DFT results

Calculations on CeAgNSe [P4/nmm, No. 129] with r2SCAN yield a nearest neighbours (Ce–N) of 2.29 Å and a nearest neighbours (Ag–Se) of 2.77 Å.
With r2SCAN, we obtain for Mn2TaSi [Fm-3m, No. 225] a bulk modulus of 258 GPa.